Simulation summary

Compound; Symmetry; Case; Method; Remark; Result
8H-carborundum; P6_3mc; -1.5% (0001) biaxial strain; Tersoff (force field); -; "strain energy per atom 8.875 meV atom⁻¹; average in-plane stress (tensile positive) -9.407 GPa"
InBAlN3; P2_1; uniaxial strain ∥ [010]: -3.6%, transverse dimensions constant; GGA-PBEsol; -; "strain energy per atom 15.78 meV atom⁻¹; uniaxial stress (+ tensile, − compressive) -14.11 GPa"
PdCo; P-3m1; -3% biaxial strain in the (0001) plane, other dimensions held; SevenNet-0 (machine-learned potential); not the ground state; "strain energy per atom 34.87 meV atom⁻¹; average in-plane stress (tensile positive) -15.35 GPa"
w-indium(III) nitride; -; +1.5% (0001) biaxial strain; GGA-PBE; -; "strain energy per atom 5.192 meV atom⁻¹; average in-plane stress (tensile positive) 3.385 GPa"
Al4P3As; Pm; +0.75% (100) biaxial strain; PET-OMAD-S+D3(BJ) (machine-learned potential); -; "strain energy per atom 1.094 meV atom⁻¹; average in-plane stress (tensile positive) 1.133 GPa"
TaMoS4; -; sheet, -1.6% biaxial strain in its plane; PET-OMAD-S (machine-learned potential); -; "strain energy per atom 6.830 meV atom⁻¹; mean in-plane stress (σ_xx + σ_yy)/2 (negative in compression) -2.316 N/m"
Ba3ZrTi2O9; P4mm; -2% (001) biaxial strain; rigid-ion Morse (force field); doubtful; "strain energy per atom 10.71 meV atom⁻¹; average in-plane stress (tensile positive) -6.584 GPa"
CdHg3Se2Te2; Pm; -2.4% (001) biaxial strain; Stillinger-Weber (force field); -; "strain energy per atom 8.630 meV atom⁻¹; average in-plane stress (tensile positive) -1.848 GPa"
In2PAs; P-4m2; +2.25% (001) biaxial strain, out-of-plane dimension fixed; DFT-LDA; -; "strain energy per atom 10.93 meV atom⁻¹; average in-plane stress (tensile positive) 2.853 GPa"
Zr4SSe7; -; ultrathin sheet, isotropic in-plane strain of +3%; GGA-PBE; -; "strain energy per atom 17.18 meV atom⁻¹; mean in-plane stress (σ_xx + σ_yy)/2 (negative in compression) 2.080 N/m"
HfZr2TiO8; C222; -3% (001) biaxial strain, out-of-plane dimension fixed; DFT-LDA; -; "strain energy per atom 33.14 meV atom⁻¹; average in-plane stress (tensile positive) -13.80 GPa"
CrVBi2; P-3m1; +1.6% biaxial strain in the (0001) plane, other dimensions held; SevenNet-0 (machine-learned potential); doubtful: it relaxed to a cell whose proportions differ from the given one's by over 8%; "strain energy per atom 4.508 meV atom⁻¹; average in-plane stress (tensile positive) 1.913 GPa"
Al3B5C; Amm2; +3% (001) biaxial strain; PET-OMAD-S (machine-learned potential); -; "strain energy per atom 19.70 meV atom⁻¹; average in-plane stress (tensile positive) 11.65 GPa"
NbTi3Si2Ge2; Pmmm; uniaxial strain ∥ [010]: +2.25%, transverse dimensions constant; PET-OMat-S (machine-learned potential); -; "strain energy per atom 3.671 meV atom⁻¹; uniaxial stress (+ tensile, − compressive) 3.333 GPa"
GeSi3O8; C2/m; -0.75% (100) biaxial strain; SevenNet-l3i5 (machine-learned potential); -; "strain energy per atom 1.486 meV atom⁻¹; average in-plane stress (tensile positive) -3.779 GPa"
LuInGa2O6; P-3m1; -2% (0001) biaxial strain; PET-OMat-S (machine-learned potential); -; "strain energy per atom 7.922 meV atom⁻¹; average in-plane stress (tensile positive) -5.480 GPa"
Co4GeSi3; R3; +1% (0001) biaxial strain, out-of-plane dimension fixed; GGA-PBE; -; "strain energy per atom 3.008 meV atom⁻¹; average in-plane stress (tensile positive) 4.501 GPa"
HfZrTi2NbN5; Imm2; -1% strain applied along the [010] axis; PET-OMAD-S (machine-learned potential); -; "strain energy per atom 1.779 meV atom⁻¹; uniaxial stress (+ tensile, − compressive) -5.598 GPa"
GeSi5N8; Pm; +2% biaxial strain in the (001) plane; MACE-MPA-0+D3(BJ) (machine-learned potential); -; "strain energy per atom 11.34 meV atom⁻¹; average in-plane stress (tensile positive) 8.242 GPa"
HfTiS4; P-3m1; +1% (0001) biaxial strain; PET-OMat-S+D3(BJ) (machine-learned potential); -; "strain energy per atom 1.927 meV atom⁻¹; average in-plane stress (tensile positive) 1.536 GPa"
HfSiSe; P4/nmm; +2% biaxial strain in the (001) plane, other dimensions held; PET-OMat-S (machine-learned potential); -; "strain energy per atom 12.73 meV atom⁻¹; average in-plane stress (tensile positive) 5.140 GPa"
WMn3Co4P4; Pm; +2.25% biaxial strain in the (100) plane; GGA-PBE; doubtful; strain energy per atom 12.24 meV atom⁻¹
TiWRu2; P4/mmm; +3% biaxial strain in the (001) plane, other dimensions held; PET-OMAD-S (machine-learned potential); -; "strain energy per atom 42.61 meV atom⁻¹; average in-plane stress (tensile positive) 14.91 GPa"
wurtzite AlN; P63mc; -0.75% uniaxial strain along [11-20]; MEAM (force field); -; "strain energy per atom 0.352 meV atom⁻¹; uniaxial stress (+ tensile, − compressive) -1.474 GPa"